{"compound": "gaseous SiMe2(NMe2)", "system": "name: (dimethylamido)dimethylsilicon", "method": "ωB97M-V//ωB97X-D3(BJ)", "Si 3p character of the vertically ionized orbital [%]": 48, "N 2p character of the vertically ionized orbital [%]": 17, "Si 3s character of the vertically ionized orbital [%]": 13, "H 1s character of the vertically ionized orbital [%]": 9, "C 2p character of the vertically ionized orbital [%]": 6, "fraction of the vertically ionized orbital outside the occupied free-atom shells [%]": 5}
{"compound": "gaseous Si(OH)(OtBu)2", "system": "name: bis(tert-butoxo)(hydroxo)silicon", "method": "ωB97M-V//ωB97X-D3(BJ)", "Si 3p character of the vertically ionized orbital [%]": 30, "O 2p character of the vertically ionized orbital [%]": 29, "Si 3s character of the vertically ionized orbital [%]": 28, "fraction of the vertically ionized orbital outside the occupied free-atom shells [%]": 7, "RMS radius of the orbital vacated by vertical ionization [Å]": 1.7}